Crystal & Symmetry & Case & Method & Result \\
\hline
intermetallic HfZr$_{6}$In & P4/mmm & V$_{In}^{×}$ defect, 32-atom supercell & r²SCAN+SOC & density of states within about 0.4 eV of the Fermi energy 1.184 states/eV per atom \\
intermetallic Ta$_{4}$Pt & P$\bar{1}$ & - & DFT-r2SCAN & density of states within about 0.4 eV of the Fermi energy 0.721 states/eV per atom; Voigt–Reuss–Hill shear modulus 79.52 GPa; Young's modulus (Voigt–Reuss–Hill average) 213.5 GPa; Voigt-Reuss-Hill Poisson ratio ν$_{VRH}$ 0.343; longitudinal wave speed c$_{L}$ in a polycrystal 4.348 km s⁻¹; speed of sound (shear waves, polycrystal) 2.128 km s⁻¹ \\
intermetallic La$_{3}$Pd$_{8}$Cu & Cm & - & DFT-r2SCAN & density of states within about 0.4 eV of the Fermi energy 0.400 states/eV per atom \\
Mg2IrZn2 & C2/c & Au substituting for Zn, 1 in 12 & MS-B86bl & density of states within about 0.4 eV of the Fermi energy 0.335 states/eV per atom \\
intermetallic Ni$_{4}$AgIn & F$\bar{4}$3m & Ag$_{In}^{×}$ defect, 24-atom supercell & SOGGA & density of states within about 0.4 eV of the Fermi energy 1.079 states/eV per atom; spin polarisation of the electronic states near the Fermi level -6.98 %; highest spin magnetic moment among all atomic sites 0.093 μB \\
intermetallic Nb$_{5}$Pd$_{2}$ & I4/mmm & - & DFT-HSE06 & density of states within about 0.4 eV of the Fermi energy 0.705 states/eV per atom \\
intermetallic Rh$_{3}$Ni & I4/mmm & V$_{Rh}^{×}$ defect (site 1 of 2), 32-atom supercell & DFT-r2SCAN & density of states within about 0.4 eV of the Fermi energy 1.248 states/eV per atom; spin polarisation of the electronic states near the Fermi level -18.11 %; highest spin magnetic moment among all atomic sites 1.060 μB \\
intermetallic LaRh$_{3}$ & C2/m & Ir$_{Rh}$ defect (site 3 of 3), on 1 of 27 sublattice sites & DFT-r2SCAN & density of states within about 0.4 eV of the Fermi energy 0.919 states/eV per atom \\
Ti2NbMo3 & C2 & Hf substituting for Mo (next to 6 Mo, 4 Nb and 4 Ti), 1 in 12 & BEEF-vdW & density of states within about 0.4 eV of the Fermi energy 1.057 states/eV per atom \\
Ru$_{2}$GeSn & P4/mmm & Ru$_{Sn}^{×}$ defect, 32-atom supercell & HSE03 & density of states within about 0.4 eV of the Fermi energy 0.299 states/eV per atom \\
gold silver aluminum telluride Au$_{2}$AgAlTe$_{4}$ & I$\bar{4}$2m & Bi$_{Au}$ defect, on 1 of 8 sublattice sites & TM & density of states within about 0.4 eV of the Fermi energy 0.501 states/eV per atom \\
barium copper indium sulfide BaCu$_{2}$InS$_{4}$ & I$\bar{4}$2m & Al$_{In}$ defect, on 1 of 4 sublattice sites & BEEF-vdW & density of states within about 0.4 eV of the Fermi energy 0.372 states/eV per atom \\
Y$_{4}$SiSeS$_{2}$ & P2/m & V$_{S}^{×}$ defect (site 1 of 2), 32-atom supercell & DFT-HSE06 & density of states within about 0.4 eV of the Fermi energy 0.299 states/eV per atom \\
scandium zirconium oxide Sc$_{3}$ZrO$_{6}$ & P2$_{1}$/m & - & rev-vdW-DF2 & density of states within about 0.4 eV of the Fermi energy 0.113 states/eV per atom \\
rhodium zinc antimonide RhZnSb & F$\bar{4}$3m & - & DFT-r2SCAN & density of states within about 0.4 eV of the Fermi energy 0.518 states/eV per atom \\
calcium magnesium palladium antimonide Ca$_{2}$MgPd$_{3}$Sb$_{4}$ & P$\bar{4}$m2 & - & DFT-HSE06 & density of states within about 0.4 eV of the Fermi energy 0.293 states/eV per atom \\